Computed values

## PCl₃ on a Si(100)-(2×1) slab whose dimer atoms each carry one Cl, coverage 0.85 per nm², intact
r2SCAN+rVV10 results
minimum non-bonding separation of adsorbate P from surface Cl: 3.51 Å
largest P-Cl bond length change upon adsorption: 0.007 Å